- Mg2PtCu (space group P4/mmm): GGA-PBEsol resistivity–mean free path product in the basal plane 8.492 10⁻¹⁶ Ω m², ρ0λ along c 16.59 10⁻¹⁶ Ω m², ν (Hill average) 0.374, polycrystalline longitudinal sound velocity 4.117 km s⁻¹, isotropic aggregate VS 1.844 km s⁻¹, elastic Debye temperature θD 249.8 K